Calculated properties

When Ir<sub>3</sub>Rh in No. 12 is calculated with PBE, the calculated bandgap energy is 0.00 eV.